Calculated properties

| formula | space group | case | method | remark | result |
|---|---|---|---|---|---|
| the Si adatom on Si-terminated C40 TaSi2(10-11) | - | top atoms shifted to the lowest form found in the cut's own cell | r2SCAN meta-GGA | not checked against measurements | Vineyard attempt frequency (along [010]) 4.4 THz; magnitude of the saddle's imaginary frequency (along [010]) 4.9 THz |
| the Rh vacancy on Rh/Si-terminated B20 RhSi(100) | - | ideal cut, lowest-energy termination | r2SCAN meta-GGA | not checked against measurements | Vineyard attempt frequency (along the faster of two perpendicular surface axes) 31 THz; magnitude of the saddle's imaginary frequency (along the faster of two perpendicular surface axes) 3.3 THz |
| adsorbed La atom on Si-terminated LaSi2(112) (ThSi2 type) | - | most stable termination, unreconstructed | r2SCAN meta-GGA | not checked against measurements; uses lower magnetic states in which it wasn't relaxed; this ideal face wouldn't be stable in equilibrium | Vineyard attempt frequency (across [-110]) 23 THz; magnitude of the saddle's imaginary frequency (across [-110]) 1.5 THz |
| the Zr adatom on Al-terminated L12 Al3Zr(110) | - | ideal cut, lowest-energy termination | r2SCAN meta-GGA | not checked against measurements; uses lower magnetic states in which it wasn't relaxed | Vineyard attempt frequency (across [001]) 41 THz; magnitude of the saddle's imaginary frequency (across [001]) 1.8 THz |
| Si adatom on Si-terminated fluorite NiSi2(311) | - | most stable termination, unreconstructed | r2SCAN meta-GGA | not checked against measurements; a lower path may exist; this ideal face wouldn't be stable in equilibrium | Vineyard attempt frequency (along [0-11]) 31 THz; magnitude of the saddle's imaginary frequency (along [0-11]) 1.8 THz |
| V_Al on the Al-terminated D0_22 Al3Hf(101) surface | - | most stable termination, unreconstructed | r2SCAN meta-GGA | not checked against measurements | Vineyard attempt frequency (along [010]) 11 THz; magnitude of the saddle's imaginary frequency (along [010]) 2.4 THz |
| silicon vacancy defect on the (101)-oriented surface of MnP-type NiSi terminated by Si atoms | - | top atoms rearranged into the most stable geometry found in the bulk-terminated surface cell | r2SCAN meta-GGA | not checked against measurements; a lower path may exist; this form of the face wouldn't be stable in equilibrium | Vineyard attempt frequency (across [010]) 1.5 THz; magnitude of the saddle's imaginary frequency (across [010]) 2.7 THz |
| Lu adatom on the Lu-terminated C15 Al2Lu(100) surface | - | most stable termination, unreconstructed | r2SCAN meta-GGA | not checked against measurements; its lowest form is Lu on Al's site plus Al adatom; uses lower magnetic states in which it wasn't relaxed; this ideal face wouldn't be stable in equilibrium | Vineyard attempt frequency (along the slower of two perpendicular surface axes) 8.2 THz; magnitude of the saddle's imaginary frequency (along the slower of two perpendicular surface axes) 0.8 THz |
| vacancy on the bcc W(310) surface | - | surface reconstruction not considered | r2SCAN meta-GGA | not checked against measurements | Vineyard attempt frequency (along [001]) 30 THz; magnitude of the saddle's imaginary frequency (along [001]) 1.6 THz |
| CoSi2 (cobalt disilicide) | Fm-3m, cubic | substitutional Si on the Co sublattice paired with a single Co vacancy | r2SCAN meta-GGA | not checked against measurements; the vibrations may not be converged with the k-points | Vineyard attempt frequency 4.0 THz |
| Cu adatom on Al-terminated θ-CuAl2(110) | - | top atoms rearranged into the most stable geometry found in the bulk-terminated surface cell | r2SCAN meta-GGA | not checked against measurements | Vineyard attempt frequency (across [1-11]) 2.5 THz; magnitude of the saddle's imaginary frequency (across [1-11]) 1.3 THz |
| Cu vacancy on Al-terminated C2/m CuAl(110) | - | ideally cut slab, termination of lowest surface energy, bulk cell with β = 125° | r2SCAN meta-GGA | not checked against measurements; its lowest form is Al vacancy plus Al on Cu's site; a lower path may exist; a lower form of the defect may exist; may depend on the cell's size; this ideal face wouldn't be stable in equilibrium; the path runs obliquely to this direction | Vineyard attempt frequency (across [1-10]) 110 THz; magnitude of the saddle's imaginary frequency (across [1-10]) 1.0 THz |
| Pt adatom on the Pt termination of I4/mmm-Pt2Si(101) | - | most stable termination, unreconstructed | r2SCAN meta-GGA | not checked against measurements; this ideal face wouldn't be stable in equilibrium | Vineyard attempt frequency (across [010]) 2.2 THz; magnitude of the saddle's imaginary frequency (across [010]) 1.5 THz |
| Y adatom on Al-terminated D019 Al3Y(10-11) | - | most stable termination, unreconstructed | r2SCAN meta-GGA | not checked against measurements; its lowest form is Y on Al's site plus Al adatom; a lower path may exist; uses lower magnetic states in which it wasn't relaxed; this ideal face wouldn't be stable in equilibrium | Vineyard attempt frequency (across [010]) 11 THz; magnitude of the saddle's imaginary frequency (across [010]) 1.0 THz |
| Ta adatom on (101)-oriented D022 Al3Ta with an outermost layer of Al | - | most stable termination, unreconstructed | r2SCAN meta-GGA | not checked against measurements; its lowest form is Ta on Al's site plus Al adatom; a lower path may exist; this ideal face wouldn't be stable in equilibrium | Vineyard attempt frequency (across [010]) 4.6 THz; magnitude of the saddle's imaginary frequency (across [010]) 1.2 THz |
| Al vacancy in the (210) surface of fcc Al | - | surface reconstruction not considered | r2SCAN meta-GGA | not checked against measurements; this ideal face wouldn't be stable in equilibrium | Vineyard attempt frequency (across [001]) 6.1 THz; magnitude of the saddle's imaginary frequency (across [001]) 2.7 THz |
| Zr surface vacancy on CrB-structured ZrSi(111) with mixed Si–Zr termination | - | most stable termination, unreconstructed | r2SCAN meta-GGA | not checked against measurements; the path runs obliquely to this direction | Vineyard attempt frequency (along [1-10]) 9.6 THz; magnitude of the saddle's imaginary frequency (along [1-10]) 2.5 THz |
| the Hf adatom on Si-terminated C49 HfSi2(021) | - | ideal cut | r2SCAN meta-GGA | not checked against measurements; a lower path may exist; uses lower magnetic states in which it wasn't relaxed; another, rearranged cut of this plane is lower; this ideal face wouldn't be stable in equilibrium | Vineyard attempt frequency (across [100]) 4.6 THz; magnitude of the saddle's imaginary frequency (across [100]) 1.5 THz |
| Si vacancy on Ni/Si-terminated δ-Ni2Si(001) | - | most stable termination, unreconstructed | r2SCAN meta-GGA | not checked against measurements; its lowest form is Si vacancy plus Ni vacancy plus Ni adatom; a lower form of the defect may exist; may not be converged with the cell's size; this ideal face wouldn't be stable in equilibrium | Vineyard attempt frequency (along [010]) 120 THz; magnitude of the saddle's imaginary frequency (along [010]) 2.0 THz |
| Si adatom on the Si-terminated C54 TiSi2(111) surface | - | ideal cut, with a the shortest axis and c the longest | r2SCAN meta-GGA | not checked against measurements; another, rearranged cut of this plane is lower; the path runs obliquely to this direction | Vineyard attempt frequency (along [-110]) 9.1 THz; magnitude of the saddle's imaginary frequency (along [-110]) 2.2 THz |
| the Cu adatom on Al-terminated D513 Cu2Al3(0001) | - | top atoms shifted to the lowest form found in the cut's own cell | r2SCAN meta-GGA | not checked against measurements; this form of the face wouldn't be stable in equilibrium | Vineyard attempt frequency 13 THz; magnitude of the saddle's imaginary frequency 2.0 THz |
| nickel adatom on the mixed aluminum–nickel termination of CsCl-type NiAl(110) | - | surface reconstruction not considered | r2SCAN meta-GGA | not checked against measurements; uses lower magnetic states in which it wasn't relaxed | Vineyard attempt frequency (along [001]) 8.3 THz; magnitude of the saddle's imaginary frequency (along [001]) 2.6 THz |
| the Al vacancy on Al/Mo-terminated A15 Mo3Al(100) | - | ideal cut, lowest-energy termination | r2SCAN meta-GGA | not checked against measurements; a lower path may exist; may include the magnetism of the slab's underside; uses lower magnetic states in which it wasn't relaxed; this ideal face wouldn't be stable in equilibrium | Vineyard attempt frequency (along the faster of two perpendicular surface axes) 860 THz; magnitude of the saddle's imaginary frequency (along the faster of two perpendicular surface axes) 1.5 THz |
| single yttrium adatom on the yttrium-terminated (010) face of CrB-structured YSi | - | most stable termination, unreconstructed | r2SCAN meta-GGA | not checked against measurements; uses lower magnetic states in which it wasn't relaxed; this ideal face wouldn't be stable in equilibrium | Vineyard attempt frequency (across [001]) 8.1 THz; magnitude of the saddle's imaginary frequency (across [001]) 0.7 THz |
| the Ti vacancy on Si/Ti-terminated FeB-type TiSi(010) | - | ideal cut | r2SCAN meta-GGA | not checked against measurements; may include the magnetism of the slab's underside; uses lower magnetic states in which it wasn't relaxed; this ideal face wouldn't be stable in equilibrium | Vineyard attempt frequency (along [001]) 64 THz; magnitude of the saddle's imaginary frequency (along [001]) 2.5 THz |
| Ca vacancy on the Ca-terminated C15-Al2Ca(100) surface | - | most stable termination, unreconstructed | r2SCAN meta-GGA | not checked against measurements; this ideal face wouldn't be stable in equilibrium | Vineyard attempt frequency (along the faster of two perpendicular surface axes) 21 THz; magnitude of the saddle's imaginary frequency (along the faster of two perpendicular surface axes) 1.4 THz |
| surface Si vacancy on Si-terminated ZrSi2(021) (C49 structure) | - | surface reconstruction not considered | r2SCAN meta-GGA | not checked against measurements; another, rearranged cut of this plane is lower; this ideal face wouldn't be stable in equilibrium | Vineyard attempt frequency (across [100]) 15 THz; magnitude of the saddle's imaginary frequency (across [100]) 1.9 THz |
| Sc adatom on Al/Sc-terminated C15 Al2Sc(110) | - | most stable termination, unreconstructed | r2SCAN meta-GGA | not checked against measurements; its lowest form is Sc on Al's site plus Al adatom; a lower path may exist; no saddle was resolved above the path's highest minimum; the saddle point is unconfirmed; uses lower magnetic states in which it wasn't relaxed; this ideal face wouldn't be stable in equilibrium | Vineyard attempt frequency (across [-110]) 41 THz; magnitude of the saddle's imaginary frequency (across [-110]) 2.9 THz |
| aluminum vacancy at the aluminum/scandium-terminated (100) face of Al3Sc in the L12 structure | - | most stable termination, unreconstructed | r2SCAN meta-GGA | not checked against measurements; uses lower magnetic states in which it wasn't relaxed | Vineyard attempt frequency 110 THz; magnitude of the saddle's imaginary frequency 3.6 THz |
| V adatom on (101)-oriented D022 Al3V with an outermost layer of Al | - | most stable termination, unreconstructed | r2SCAN meta-GGA | not checked against measurements; its lowest form is V on Al's site plus Al adatom; a lower path may exist; uses lower magnetic states in which it wasn't relaxed; this ideal face wouldn't be stable in equilibrium | Vineyard attempt frequency (across [010]) 39 THz; magnitude of the saddle's imaginary frequency (across [010]) 1.4 THz |
| silicon adatom on the mixed hafnium–silicon termination of CuAl2-type Hf2Si(101) | - | most stable termination, unreconstructed | r2SCAN meta-GGA | not checked against measurements; may include the magnetism of the slab's underside; this ideal face wouldn't be stable in equilibrium | Vineyard attempt frequency (along [-1-11]) 14 THz; magnitude of the saddle's imaginary frequency (along [-1-11]) 4.3 THz |
| Si surface vacancy on FeB-structured HfSi(001) with mixed Hf–Si termination | - | most stable termination, unreconstructed | r2SCAN meta-GGA | not checked against measurements; uses lower magnetic states in which it wasn't relaxed; this ideal face wouldn't be stable in equilibrium | Vineyard attempt frequency (across [010]) 150 THz; magnitude of the saddle's imaginary frequency (across [010]) 4.4 THz |